Calculated properties

According to PET-OMat-S (machine-learned potential), B₄N₃P [Cm] has an isotropic shear modulus μ (Hill approximation) of 235.7 GPa, an aggregate Young's modulus Y (VRH) of 549.4 GPa, a polycrystalline Poisson's ratio ν (Hill average) of 0.166, an estimated Vickers hardness (empirical correlation) of 35.59 GPa, a longitudinal sound speed in the polycrystalline material of 13.34 km/s and a v_t (polycrystal) of 8.444 km/s.
According to PBEsol, the (11-20) surface of PdNi [R-3m] (6.7 Å film) has a magnetization M of 0.51 μ_B/atom.
According to PBEsol, MgZn [Amm2] has a mean atomic volume of 18.1 Å³/atom.
At the r2SCAN level, the (100) surface of α-KHF2 [I4/mcm] (14.0 Å film) shows a specific surface energy of 0.29 J/m².